Ge2Te (P-3m1) / r2SCAN+rVV10 / formation energy 0.08 eV per atom